Calculated properties

formula & functional & remark & energy of the substitutional Cu above the most stable state of Cu there [eV] & energy of the pair of substitutional Cu and a vacancy on Ru sites above the most stable state of Cu there [eV] \\
\hline
Cu diffusion along the Σ7 (0001) twist grain boundary in hcp Ru & PBEsol & the same calculation in r2SCAN missed its lab check & 0.00 & 2.01 \\